{"compound": "clean monoclinic ZrO2(-111) slab", "system": "Co atom (bonded to 5 C and Co; one of 2 alike) of intact adsorbed dicobalt hexacarbonyl tert-butylacetylene, areal coverage of 0.75 per square nanometer", "method": "r²SCAN on r²SCAN+rVV10 geometries", "remark": "at best metastable, as a reacted form is lower", "Bader charge of Co (ground state) [e]": 0.60, "Bader charge of Co (with the core hole, counting its charge) [e]": 0.41, "adsorbate's gain of Bader electrons with the core hole (which overstates the charge transfer)": 0.16, "range of the initial-state Co 2p3/2 shifts over the like atoms (highest less lowest) [eV]": 0.20}